According to RPBE//r2SCAN+rVV10, the etch step (*O)3Si(CH3) + HF(g) + NH3(g) → (*O)2SiF(CH3) + *OH + NH3(g) (HF breaking the Si-O back bond, with NH3 as the proton's relay) on SiO2 (amorphous, Si-CH3 coverage 4.1 nm⁻²) (Si center with bond distances of 1.61, 1.64 and 1.66 Å to O and 1.84 Å to C before reaction, 1.66 Å bond cleaved, 1.45 nm² simulation cell) (remark: not checked against measurements; a better way to the gas may need less; may include the release of crowding strain; one patch of a glass that a learned potential made; one site of one small amorphous model) has an E_des of the gaseous product of 0.21 eV.